Calculations on BaNiGe3 (Fmm2) with r²SCAN yield a cell volume per atom of 20 Å^3/atom.